Simulation summary

| crystal | symmetry | method | remark | result |
|---|---|---|---|---|
| Pt5Cu2Al7 | Cmmm | PET-OMat-S (machine-learned potential) | - | arithmetic mean of the Voigt and Reuss shear moduli 43.91 GPa; Young's modulus (Voigt–Reuss–Hill average) 120.7 GPa; Voigt-Reuss-Hill Poisson ratio ν_VRH 0.374; v_L (polycrystal) 4.524 km/s; transverse acoustic velocity v_T in polycrystalline form 2.028 km/s; Debye temperature from elastic constants 280.3 K |
| ZnHg₂S₃ | Cc | Stillinger-Weber (force field) | - | arithmetic mean of the Voigt and Reuss shear moduli 22.50 GPa; Young's modulus (Voigt–Reuss–Hill average) 61.09 GPa; Voigt-Reuss-Hill Poisson ratio ν_VRH 0.357; v_L (polycrystal) 3.887 km/s; transverse acoustic velocity v_T in polycrystalline form 1.832 km/s; Debye temperature from elastic constants 215.1 K |
| RePtS3Se | P3m1 | rVV10 | doubtful: the cell is unstable against strain in DFT | arithmetic mean of the Voigt and Reuss shear moduli 21.39 GPa; Young's modulus (Voigt–Reuss–Hill average) 55.91 GPa; elastic stiffness constant C11 116.1 GPa; elastic stiffness constant C12 66.52 GPa; elastic stiffness constant C13 26.58 GPa; elastic stiffness constant C33 42.64 GPa |
| NiAlPb | F-43m | MACE-MPA-0 (machine-learned potential) | - | arithmetic mean of the Voigt and Reuss shear moduli 30.38 GPa; Young's modulus (Voigt–Reuss–Hill average) 79.95 GPa; elastic stiffness constant C11 120.2 GPa; elastic stiffness constant C12 48.35 GPa; elastic stiffness constant C44 27.17 GPa; Voigt-Reuss-Hill Poisson ratio ν_VRH 0.316 |
| VFe2Ge | I4/mmm | PET-OMat-S (machine-learned potential) | - | arithmetic mean of the Voigt and Reuss shear moduli 85.07 GPa; Young's modulus (Voigt–Reuss–Hill average) 227.2 GPa; elastic stiffness constant C11 341.2 GPa; elastic stiffness constant C12 179.0 GPa; elastic stiffness constant C13 181.1 GPa; elastic stiffness constant C33 311.2 GPa |
| HfAsO₄F | C2/m | SevenNet-0 (machine-learned potential) | - | arithmetic mean of the Voigt and Reuss shear moduli 41.53 GPa; Young's modulus (Voigt–Reuss–Hill average) 110.8 GPa; Voigt-Reuss-Hill Poisson ratio ν_VRH 0.333; v_L (polycrystal) 5.237 km/s; transverse acoustic velocity v_T in polycrystalline form 2.618 km/s; Debye temperature from elastic constants 370.3 K |
| SiGe | P63mc | DFT-PBEsol | - | arithmetic mean of the Voigt and Reuss shear moduli 57.03 GPa; Young's modulus (Voigt–Reuss–Hill average) 138.6 GPa; elastic stiffness constant C11 163.9 GPa; elastic stiffness constant C12 46.46 GPa; elastic stiffness constant C13 32.58 GPa |
| NpS₂ | P4/nmm | MACE-MPA-0 (machine-learned potential) | - | arithmetic mean of the Voigt and Reuss shear moduli 42.36 GPa; Young's modulus (Voigt–Reuss–Hill average) 109.2 GPa; elastic stiffness constant C11 140.7 GPa; elastic stiffness constant C12 50.72 GPa; elastic stiffness constant C13 60.46 GPa; elastic stiffness constant C33 155.7 GPa |